Calculated properties

At the hybrid DFT (HSE06) level, a neutral Pd-on-Te antisite in Cs2PdSeTe (Imm2) (35-atom cell) shows a calculated widest gap near the Fermi level of 1.505 eV and a calculated gap between filled and empty levels of 1.505 eV. According to r²SCAN+rVV10, Cr3V13 (Amm2, No. 38) has a density of states within about 0.4 eV of the Fermi level of 1.336 states/eV per atom. At the HISS level, the (10-10) face of CdSe4Sn3 (R-3m, No. 166) (6.0 Å film) shows an ionization potential of 5.07 eV. At the optB88-vdW level, antimony replacing selenium (site 1 of 3) in Ge4SSe3 (P21, No. 4) (1 in 12) (remark: doubtful: it includes the strain energy of another functional's geometry) shows a substitution energy of 1.68 eV. At the hybrid DFT (HSE06) level, the (10-10) surface of NbCo2 (P63/mmc) (8.2 Å film) shows a density of states within about 0.2 eV of the Fermi level of 0.344 states/eV per atom, a spin polarisation near the Fermi level of 8.16 % and a largest spin moment on one atom of 2.070 μB. At the DFT (r2SCAN) level, Ca3Bi3As2PSeS2 (P1) shows a transverse speed of sound in a polycrystal of 2.434 km/s and an elastic Debye temperature of 271.2 K. According to PBEsol+D3(BJ), the (001) face of Ba2F6Pb (Immm, No. 71) (6.4 Å film) (remark: doubtful: it includes the strain energy of another functional's geometry) has a surface energy of 0.65 J/m². According to DFT (LDA), the (010) face of Se3Ti2 (P21/m, No. 11) (7.0 Å film) (remark: doubtful: it includes the strain energy of another functional's geometry) has a surface energy of 0.97 J/m². According to rMS-RPBEl, a (110) film of Zr2NbAg (about 7 Å thick, with Li for the outermost Ag) has a density of states within about 0.2 eV of the Fermi level of 1.348 states/eV per atom. According to BEEF-vdW, the (10-10) face of NiRu5 (R32, No. 155) (8.0 Å film) has a density of states within about 0.2 eV of the Fermi level of 1.496 states/eV per atom. According to hybrid DFT (HSE06), Ga5Al3N8 (Pm) has a calculated widest gap near the Fermi level of 3.891 eV and a calculated gap between filled and empty levels of 3.891 eV. According to r²SCAN+rVV10, AgF3Rb (I4/mcm, No. 140) has a density of states within about 0.4 eV of the Fermi level of 0.267 states/eV per atom.